We ran DFT-HSE06 on indium gallium aluminum arsenide (InGa2AlAs4) [P-42m, no. 111] and found that its Debye temperature from elastic constants is 330.4 K.
We ran DFT-PBEsol on Ti2CuAl intermetallic [P21/m, no. 11] (+1.2% [100] uniaxial strain) and found that its electronic DOS in a window of about ±0.2 eV centered on the Fermi energy is 0.742 states/eV per atom, its ΔE vs. the undeformed cell is 0.578 meV atom⁻¹ and its tension-positive uniaxial stress is 1.399 GPa.